formula & symmetry & system & theory & remark & result \\
\hline
hydrogen interstitial near the heterointerface of an amorphous La₂O₃ film on amorphous HfO₂ & - & 5.2 Å into the amorphous HfO2 from interface 1, bonded to 1 O at charge +1, bonded to 3 Hf at charge -1 & HISS & one site in one model; the same calculation in HSE06 missed its lab check & E(+1/-1) − EV, with EV of amorphous La₂O₃ 3.46 eV \\
zirconium-doped wurtzite AlN (6.25% of the cation sites) with 2.08% compensating cation vacancies & - & (0001) film at -1% biaxial strain, one quasi-random Al44Zr3N48 cell, uniform polarization reversal through the layered hexagonal structure & DFT (LDA) & not checked against measurements & switching barrier Eb 368.2 meV per formula unit; energy of the switched state referenced to the as-built state, dopants staying on the same sites 0.1 meV per formula unit; Ps = ΔP/2 along the c axis 131.5 μC/cm² \\
Pr-doped antipolar orthorhombic Pbca ZrO₂ with 6.25% Pr on the cation sites and 1.56% charge-compensating O vacancies on the O sites & - & stress-free, one quasi-random Zr30Pr2O63 cell & DFT-r2SCAN & not checked against measurements & E − E_Pca2_1 -3.2 meV per formula unit \\
monoclinic ZrO₂ & - & substitutional In impurity at the Zr site, charge 0, spin 1/2, about C1 symmetry, nucleus: O with 2 Zr at 2.09 to 2.13 Å and 1 O at 2.33 Å, with the most spin & r²SCAN on HSE06 geometries & a lower, rearranged state exists & e²qQ/h for ¹⁷O -10.7 MHz; Voronoi spin population of the atom 0.588 electrons \\
4H-SiC (P63mc) with Be on 2.78% of the Si sites (1.3×10²¹ cm⁻³) & - & periodic array of neutral dopants, site beside 4 C (hexagonal), at the undoped r2SCAN lattice, site symmetry 3m, no spin-orbit coupling & TASK on r²SCAN geometries & not checked against measurements; another form is close in energy, and other methods may prefer it & host-core-aligned shift of the valence band maximum (VBM) with doping 0.305 eV; unfolded weight at the valence band edge Ev 60 %; Be share of the VB edge 3.9 %; exchange splitting of the valence band maximum (minority minus majority spin) 0.137 eV; CBM shift upon doping, with host-core alignment 0.140 eV; spectral weight retained by the conduction band edge 99 % \\
amorphous indium gallium oxide with an atomic In:Ga ratio of 1:5 & - & Ga atom (bonded to 5 O at 1.85 to 2.23 Å), defect-free, quenched sample 5 & LAK on r²SCAN geometries & such values missed their lab check; a learned potential made the glass & ⁷¹Ga C_Q 8.9 MHz \\
layered hexagonal (held flat) AlN with Li on 2.08% of the cation sites and Si on 4.17% of the cation sites & - & stress-free, one quasi-random Al45Si2LiN48 cell & DFT (LDA) & not checked against measurements & a lattice parameter 3.271 Å; cell length c 4.100 Å \\
initial complex formed between Ru(C₆H₆) and SiHCl₃ in the gas phase before the oxidative-addition step that yields RuH(SiCl₃)(C₆H₆) & - & triplet & ωB97M-V//ωB97X-D3(BJ) (ωB97X-V for some structures) & not checked against measurements & enthalpy minus the summed enthalpies of the isolated reactants, all at 298 K -15.8 kJ/mol \\
transition state of the gas-phase ligand exchange B(CH3)3 + SiH3N(CH3)2 → B(CH3)2(N(CH3)2) + SiH3CH3 & - & singlet path & ωB97X-D3(BJ) & - & breaking boron–carbon bond distance 1.92 Å; Mayer bond index of the breaking B···C bond 0.64; breaking silicon–nitrogen bond distance 1.96 Å; Mayer bond index of the breaking Si···N bond 0.58; d(B–N) of the forming bond 1.57 Å; MBO(B···N) for the bond being formed 0.79 \\
α-cristobalite SiO2(101) with 4.9 single silanols per nm² & - & reaction Ga-O-H* + Ti(OMe)4 → Ga-O-Ti(OMe)3* + MeOH (next cycle's ligand exchange; following O-H* + GaMe3 → O-GaMe2* + CH4 and then O-GaMe2* + H2O → O-GaMe(OH)* + CH4 and then O-GaMe(OH)* + H2O → O-Ga(OH)2* + CH4; the grafted Ga is bonded to one O and one OH of the surface), 1.63 nm² cell & r²SCAN+rVV10 & the reference surface relaxed to a lower form; the starting fragment isn't quite the equation's & TS bond length of the new H-O bond 2.00 Å; TS bond length of the new Ti-O bond 2.11 Å; saddle-point distance R(O···H) of the bond broken in the reaction 0.97 Å; saddle-point distance R(Ti···O) of the bond broken in the reaction 1.92 Å \\
dissociation of SiH₃OC(CF₃)(CHC(CF₃)(O))* into hfac* and SiH₃* on the Ir(111) surface & - & hfac: hexafluoroacetylacetonate & harmonic transition-state theory on RPBE//rev-vdW-DF2 & the path may rise further; it probably has a faster way to split; only an estimate, as no saddle converged; further bonds break past the saddle & log10 of the reverse rate constant in s⁻¹ at 300 °C, per site at unit coverages 9.9; log10 of the reactive sticking coefficient at 300 °C -10.7 \\
amorphous multicomponent oxide with In, Ga and Zn cations in a mole ratio of 5:1:6 & - & O atom (bonded to 1 In, 1 Ga and 2 Zn; 2.88 Å from the defect) at interstitial H (charge -1; as a hydroxyl; nearest metals Zn at 2.3 Å, In at 2.5 Å, Ga at 2.8 Å, In at 3.0 Å and Zn at 3.2 Å) & DFT-r2SCAN & not checked against measurements; a learned potential made the glass; it may ionize in a larger cell; metals trap two of the electrons, and in HSE06 such forms are almost never as stable as charge +1; includes a lasting rearrangement of the glass; without the cell's charged background, about 0.2 eV higher per unit of positive charge; with the core hole its sign may differ & initial-state O 1s core-level binding energy shift relative to the O average in the defect-free film -0.05 eV; O 1s binding energy shift in the initial-state approximation, relative to the same atom without the defect -0.09 eV \\
In on Al's site near the interface of Al2O3 on As-terminated In0.5Ga0.5As(001) & - & 5.1 Å into the amorphous Al2O3 from interface 1, the upper As-terminated (001) face of In0.5Ga0.5As against Al2O3, at a site bonded to 5 O & HISS & one site in one model; shallow levels aren't counted & charge state stable throughout the band gap of In₀.₅Ga₀.₅As 0.00 e \\
a single W adatom on one layer of pseudomorphic Pd on Cu(100) & - & - & r²SCAN+rVV10 & a lower site may have been missed; the adatom is metastable, as it's lower once it enters or rearranges the surface; the adatom is partly embedded, or the surface buckles under it; the added element's arrangement is assumed & distance to the closest Pd atom at the energetically most favorable site 2.38 Å; Δz from the clean surface's topmost atom, at the most stable binding site 1.47 Å; q_Bader at the most stable adsorption site 0.88 e; absolute value of the Hirshfeld-projected spin moment on the adatom, most stable site 1.11 Bohr magnetons \\
AlN & - & substitutional Ga impurity at the Al site paired with a substitutional Ti impurity at the Al site, charge 0, spin 1/2, about C1 symmetry, nucleus: Ti with 4 N at 1.96 to 2.05 Å, part of the defect and with the most spin & DD-PBE0 on HSE06 geometries & transition-metal guests' couplings missed their lab check; the orbital term is left out, and may be large & dipolar hyperfine constant T for ⁴⁷Ti (A∥ = a_iso + 2T) 14.7 MHz \\
gas-phase proton-transfer reaction SnCl₄ + CH₃SH → Sn(CH₃S)Cl₃ + HCl & - & - & PW6B95-D3(BJ)//ωB97X-D3(BJ) & the same calculation in ωB97M-V missed its lab check on activation energies & enthalpy barrier at 298 K with respect to the free reactants on the singlet potential energy surface 46.6 kJ/mol \\
tetragonal Ta & P4₂/mnm, no. 136 & interstitial Pd atom & RPBE on r²SCAN geometries & not checked against measurements & dissolution energy of Pd, referenced to bulk Pd 2.44 eV \\
near-interface O vacancy in HfO₂/SiO₂/strained Si₀.₇₅Ge₀.₂₅(001) (in-plane lattice constant of Si) & - & 1.3 Å into the amorphous SiO2 from interface 1, the upper (001) face of Si0.75Ge0.25 against SiO2 & DFT-r2SCAN & one site in one model; one charge is only metastable; the same calculation in HSE06 missed its lab check & defect transition level (+2/+1) above EV of Si₀.₇₅Ge₀.₂₅ -0.09 eV; defect transition level (+2/0) above EV of Si₀.₇₅Ge₀.₂₅ -0.75 eV; defect transition level (+1/0) above EV of Si₀.₇₅Ge₀.₂₅ -1.42 eV \\
HfSiO4 & I41/amd & P on Si's site next to Ti on Hf's site, charge -3, spin 1, about C1 symmetry, nucleus: O with 1 P at 1.56 Å and 1 Hf at 2.05 Å, 2.83 Å from the atom with the most spin & r²SCAN on HSE06 geometries & in a test radical the isotropic part was over 25% off the all-electron value & isotropic ¹⁷O hyperfine constant A_iso -14.7 MHz; ¹⁷O anisotropic hfi parameter (A∥ − a)/2 -2.37 MHz \\
amorphous In-Ga oxide (In:Ga = 3:1) & - & O atom (bonded to 3 In; 2.54 Å from the defect) at an O vacancy (charge +2; the missing O was bonded to 2 In and 2 Ga; nearest metals Ga at 2.3 Å, In at 2.3 Å, Ga at 2.4 Å, In at 2.6 Å and Ga at 3.4 Å) & LAK on r²SCAN geometries & such values missed their lab check; a learned potential made the glass; includes a lasting rearrangement of the glass & nuclear quadrupole coupling constant C_Q of ¹⁷O 4.26 MHz \\
dissociation of adsorbed SiBrCl₃ into adsorbed SiBrCl₂ and adsorbed Cl on the Si-terminated (021) surface of ZrSi₂ (c < a < b setting) & - & - & optB88-vdW//rev-vdW-DF2 & not checked against measurements & ΔrE for separately adsorbed species -1.63 eV \\
a-ZrSiO₄ & - & reaction Si-O + NH3 → Si-NH2 + H-O of one molecule with one Si-O bond, at one 1.68 Å bond picked for a low product, with the attacked Si bonded to 4 O, and the leaving O to 1 Si and 2 Zr at angles of 101° and 129° to the bond & r²SCAN+rVV10 & a learned potential made the glass; other bonds change too & ΔZPE of the pre-reaction complex (vs. free molecule + bare glass) 0.13 eV; transition-state ΔZPE with respect to the free molecule and the bare glass 0.01 eV; ZPVE contribution to the reaction energy ΔEr (w.r.t. the gas-phase reactant and guest-free glass) 0.12 eV \\
the first intermediate in the aqueous cleavage of the Zr-O bond of Zr(OH)F2-OZr(OH)3 (a cluster model of ZrO2) by F⁻ & - & 3 further explicit waters, etchant at 1 mol/L, a path on which the metal first binds the new group; at this point: with the bond whole and a new group other than water on the metal & ωB97M-V/SMD//B3LYP-D4 & - & Zr-O Wiberg bond order (bond to the leaving group) 0.82; IAO atomic charge at the Zr centre 1.78 e; IAO charge on the leaving O -0.85 e \\
CCHNH adsorbed on CoSi₂(110) exposing both Co and Si atoms & - & - & rev-vdW-DF2 & this method missed its lab check & formation energy relative to CH₄(g), NH₃(g) and H₂(g) 2.49 eV \\